## IGZO, struck O lattice atom, Ga/Zn-ordered layered cell with b shortest and c longest, coordinated by 1 Ga and 3 In, 182-atom cell, 0 K, kick direction [-0.05 1 0.05], 39° off the closest bond direction, missing the O atom 3.3 Å downrange by 0.5 Å
r²SCAN molecular dynamics results
remark: this method missed its lab check in oxides; may be off, as a trajectory didn't conserve energy well; may depend on the k-points and the cell's size
E_d (any lasting lattice damage): 15.0 eV
threshold displacement energy for Frenkel pair formation (not necessarily involving the struck atom): 15.0 eV